Computed values

Ba₂LaTaO₆ (space group R3̄) ((0001) biaxial strain, ε_∥ = +4.5%, ε_⊥ = 0) was studied in PBE, where its strain-induced change in total energy equals 52.01 meV atom⁻¹ and its average in-plane stress (σ_xx + σ_yy)/2 (tensile > 0) equals 9.878 GPa.